At the WC level, InGa5P3As3 (P3m1) (at 1.5 GPa) shows an effective mass of electrons of 0.04 mₑ.